Calculated properties

PBE+D3(BJ) run on In6Se5S (Cm) finished: formation energy per atom = -0.50 eV per atom